Calculated properties

* the reaction Ru(C2H5)Cp(CO)2* → RuCp(CO)2* + C2H5* on Ru(10-15) precovered with 4.1 C2H5 per nm², 1.69 nm² cell: harmonic transition-state theory on optB88-vdW//rev-vdW-DF2 (remark: the same calculation in rev-vdW-DF2 missed its lab check on clean surfaces' barriers; may be too fast, as any rise to the separated fragments isn't counted) 200 °C forward rate constant, log10(k/s⁻¹) 7.3, 300 °C forward rate constant, log10(k/s⁻¹) 8.4, 400 °C forward rate constant, log10(k/s⁻¹) 9.2
* Si2H6* dissociation to 2 SiH3* on Mo(321) pre-covered with 6.3 Br atoms/nm², 1.11 nm² cell: harmonic transition-state theory on r²SCAN+rVV10//rev-vdW-DF2 (remark: the same calculation in rev-vdW-DF2 missed its lab check on clean surfaces' barriers; an adsorbed state may be short-lived; it may split as it lands; the barrier may be far too high, as the path may not begin at the reactant's lowest pose; the layer rearranges into a higher form than its reference, and a lower one may exist; only an estimate, as no saddle converged) 200 °C forward rate constant, log10(k/s⁻¹) 2.9, 300 °C forward rate constant, log10(k/s⁻¹) 4.8, 400 °C forward rate constant, log10(k/s⁻¹) 6.1
* the reaction WOF4* → WF4* + O* on Si-terminated tetragonal WSi2(112) precovered with 7.2 H per nm², 1.24 nm² cell: harmonic transition-state theory on RPBE//rev-vdW-DF2 (remark: DFT didn't follow the whole path; may be too fast, as any rise to the separated fragments isn't counted) 200 °C forward rate constant, log10(k/s⁻¹) -8.7, 300 °C forward rate constant, log10(k/s⁻¹) -5.2, 400 °C forward rate constant, log10(k/s⁻¹) -2.8, log10 of the reactive sticking coefficient at 300 °C, neglecting site blocking by the layer -22.5
* reaction Ti(N(CH3)2)2Cl2* → Ti(CH3NCH2)(N(CH3)2)Cl2* + H* on Al-terminated γ-TiAl(110) precovered with 17.5 Al per nm², 1.37 nm² cell: harmonic transition-state theory on optB88-vdW//rev-vdW-DF2 (remark: the same calculation in rev-vdW-DF2 missed its lab check on clean surfaces' barriers; the barrier may be too high, as the path starts above the reactants' lowest state; the barrier may be too low, as DFT didn't follow the whole path; may be too fast, as any rise to the separated fragments isn't counted) 200 °C forward rate constant, log10(k/s⁻¹) 5.9, 300 °C forward rate constant, log10(k/s⁻¹) 7.2, 400 °C forward rate constant, log10(k/s⁻¹) 8.1, log₁₀ of the surface reaction probability per collision from the gas phase at 300 °C -0.8
* Hf(NH)F* → Hf(NH)* + F* on Hf/N-terminated HfN(100): harmonic transition-state theory on r²SCAN+rVV10//rev-vdW-DF2 (remark: the same calculation in rev-vdW-DF2 missed its lab check on barriers) 200 °C forward rate constant, log10(k/s⁻¹) -3.2, 300 °C forward rate constant, log10(k/s⁻¹) -0.4, 400 °C forward rate constant, log10(k/s⁻¹) 1.6, common logarithm of the rate constant of the back reaction in s⁻¹ per site, at 300 °C and unit coverages 6.4
* elementary step cyclo[C(CHC)CH(O)CHCHCH]* → cyclo[C(CHC)CH(O)CHCCH]* + H* on the Rh(100) surface: harmonic transition-state theory on rev-vdW-DF2 (remark: this method missed its lab check on barriers) 200 °C forward rate constant, log10(k/s⁻¹) 4.9, 300 °C forward rate constant, log10(k/s⁻¹) 6.4, 400 °C forward rate constant, log10(k/s⁻¹) 7.5, common logarithm of the rate constant of the back reaction in s⁻¹ per site, at 300 °C and unit coverages 9.1
* CH2CNH* → CH2CN* + H* on Co/Si-terminated CoSi2(110): harmonic transition-state theory on optB88-vdW//rev-vdW-DF2 (remark: the same calculation in rev-vdW-DF2 missed its lab check on barriers) 200 °C forward rate constant, log10(k/s⁻¹) 1.3, 300 °C forward rate constant, log10(k/s⁻¹) 3.4, 400 °C forward rate constant, log10(k/s⁻¹) 4.9, common logarithm of the rate constant of the back reaction in s⁻¹ per site, at 300 °C and unit coverages 7.0, log₁₀ of the surface reaction probability per collision from the gas phase at 300 °C 0.0
* RuO(OH)* → RuO* + OH* on Al/Ru-terminated RuAl(110): harmonic transition-state theory on RPBE//rev-vdW-DF2 200 °C forward rate constant, log10(k/s⁻¹) 6.6, 300 °C forward rate constant, log10(k/s⁻¹) 7.7, 400 °C forward rate constant, log10(k/s⁻¹) 8.5, common logarithm of the rate constant of the back reaction in s⁻¹ per site, at 300 °C and unit coverages 6.3
* reaction Al(dmap)Cl2* → Al(dmap)Cl* + Cl* on Al/Cu-terminated θ-CuAl2(101), dmap: 1-dimethylamino-2-propoxide: harmonic transition-state theory on r²SCAN+rVV10//rev-vdW-DF2 (remark: the same calculation in rev-vdW-DF2 missed its lab check on barriers) 200 °C forward rate constant, log10(k/s⁻¹) 8.4, 300 °C forward rate constant, log10(k/s⁻¹) 9.1, 400 °C forward rate constant, log10(k/s⁻¹) 9.7, common logarithm of the rate constant of the back reaction in s⁻¹ per site, at 300 °C and unit coverages 7.0, log₁₀ of the surface reaction probability per collision from the gas phase at 300 °C 0.0
* *Al(C2H5)3 + *NiCl2 → *Al(C2H5)3Cl + *NiCl on Al-terminated NiAl(100): harmonic transition-state theory on RPBE//rev-vdW-DF2 (remark: close to its periodic image, so may depend on the cell's size; the barrier may be far too high, as the path may not begin at the reactant's lowest pose; only an estimate, as no saddle converged) log10 of the forward rate constant in site⁻¹ s⁻¹ at 200 °C and unit coverages 5.5, log10 of the forward rate constant in site⁻¹ s⁻¹ at 300 °C and unit coverages 6.7, log10 of the forward rate constant in site⁻¹ s⁻¹ at 400 °C and unit coverages 7.5, common logarithm of the rate constant of the back reaction in s⁻¹ per site, at 300 °C and unit coverages 4.2
* reaction Ni(Me-amd)2* → Ni(Me-amd)* + Me-amd* on Ni/Si-terminated NiSi(111) precovered with 2.6 H per nm², 1.54 nm² cell, Me-amd: N,N'-dimethylacetamidinate: harmonic transition-state theory on rev-vdW-DF2 (remark: this method missed its lab check on clean surfaces' barriers; the saddle has no imaginary mode on a rigid slab; may be too fast, as any rise to the separated fragments isn't counted) 200 °C forward rate constant, log10(k/s⁻¹) 9.5, 300 °C forward rate constant, log10(k/s⁻¹) 10.1, 400 °C forward rate constant, log10(k/s⁻¹) 10.5, log10 of the reactive sticking coefficient at 300 °C, neglecting site blocking by the layer 0.0
* the reaction AlH3(N(CH3)3)* → AlH3* + N(CH3)3* on Al-terminated Al3Ta(110) precovered with 17.9 Ta per nm², 1.4 nm² cell: harmonic transition-state theory on optB88-vdW//rev-vdW-DF2 (remark: the same calculation in rev-vdW-DF2 missed its lab check on clean surfaces' barriers; a bond is so stretched that an adsorbate may be little more than its pieces; an adsorbed state may be short-lived; it may split as it lands; may be too fast, as any rise to the separated fragments isn't counted; further bonds break past the saddle) 200 °C forward rate constant, log10(k/s⁻¹) 4.3, 300 °C forward rate constant, log10(k/s⁻¹) 5.8, 400 °C forward rate constant, log10(k/s⁻¹) 6.9